DFT results

Within PBE, Al2TaNbO8 (Pnc2) is found to have a calculated band gap of 3.02 eV.
GaAl₂P₂Sb (Imm2, No. 44) was studied in r2SCAN, where its calculated band gap equals 1.08 eV.
HfTiCl8 (P2) was studied in HSE06, where its calculated band gap equals 3.67 eV.
LiHTe (Pmc21) was studied in HSE06@PBE, where its calculated band gap equals 2.90 eV.
Within BLYP, HfTiMo₂ (P2/m, No. 10) (under 6 GPa pressure) is found to have a calculated band gap of 0.00 eV.
Within AM05, CoCu₃ (Cmmm, No. 65) is found to have a calculated band gap of 0.00 eV.
Within PBEsol, 2H-SiC (-2% isotropic strain within the (112̄0) plane) is found to have a calculated band gap of 2.06 eV. Measurements on unstrained SiC (2H, P63mc) find a band gap of 3.33 eV (indirect).
Within GLLB-SC, Ge3Si3N8 (Pm) (+0.5% uniaxial strain along [100]) is found to have a calculated band gap of 4.89 eV.
Fe2P-type Pt₂Ge (P6̄2m, No. 189) (uniaxially strained by +1.5% along [11̄00]) was studied in PBEsol, where its calculated band gap equals 0.00 eV.
Within HSE06@PBE, GeSiO₄ (P2₁/c, No. 14) is found to have a calculated band gap of 4.55 eV.
Within PBEsol, CuNi7 (Fm-3m) is found to have a calculated band gap of 0.00 eV.
WMo₃S₃Se₅ (P3m1, No. 156) was studied in GFN1-xTB (tight binding) (remark: doubtful: it relaxed to a cell whose proportions differ from the given one's by over 8%), where its calculated band gap equals 0.32 eV.
InGaO₃ (P6₃/mmc, No. 194) (+0.8% isotropic strain within the (0001) plane) was studied in PBE0@PBE, where its calculated band gap equals 3.47 eV. Experiment gives unstrained InGaO3 (β-Ga2O3 type, C2/m) a band gap of 3.3 eV (approximate).
Within LDA, AlB₅N₅P (Cm, No. 8) (sheared by +1.5% between the [100] and [010] axes) is found to have a calculated band gap of 0.00 eV.
WMo₃S₈ (P6̄m2, No. 187) (uniaxially strained by +1.5% along [112̄0], zero transverse strain) was studied in LDA, where its calculated band gap equals 0.71 eV.
SnSi₃ (R3m, No. 160) (+1.5% isotropic strain within the (0001) plane) was studied in LDA, where its calculated band gap equals 0.00 eV.
Within PBE+D3(BJ), Cr₂O₃S₃ (Cmm2, No. 35) (at the lattice parameters of Mo₂O₃S₃) (remark: doubtful) is found to have a calculated band gap of 0.00 eV.
Within GW (G0W0@PBEsol), SnSiO₄ (Cmmm, No. 65) (-1% isotropic strain within the (001) plane) is found to have a calculated band gap of 4.37 eV.
Hf₃Nb₅C₂N₆ (Amm2, No. 38) was studied in PBE, where its calculated band gap equals 0.00 eV.
A free-standing 2D crystal of Ti₄S₄Te₃Se was studied in HSE06 (remark: doubtful: the k-points may have missed a band edge, or a crossing of bands), where its calculated band gap equals 0.15 eV.
Within HSE06@PBE, RbCaInP₂ (P4̄m2, No. 115) (-1.2% isotropic strain within the (001) plane) is found to have a calculated band gap of 1.62 eV.
GaN (-3% isotropic strain within the (112̄0) plane) was studied in GW (G0W0@PBE), where its calculated band gap equals 2.95 eV. When unstrained GaN (2H, P63mc) is measured, the band gap is 3.39 eV (direct).
Within HSE06@PBE, a sheet of BiSbS3 is found to have a calculated band gap of 1.40 eV.
Within LDA, InAlGa2N3P (Pm) is found to have a calculated band gap of 0.00 eV.